Computed values

| formula | symmetry | theory | result |
|---|---|---|---|
| intermetallic Zr2Fe3Ru | #194 | r2SCAN | magnetic moment on the zirconium atom -0.55 μ_B; magnetic moment on the iron atom 2.64 μ_B; magnetic moment on the ruthenium atom 0.53 μ_B |
| C6H6CdCl2N4 | #14 | r2SCAN+rVV10 | band-gap shift per unit pressure -32.9 meV/GPa; theoretical band-gap deformation potential dE_g/d ln V 0.61 eV; theoretical volume deformation potential of the minimum direct band gap 0.62 eV; inverse volume compressibility 18.4 GPa |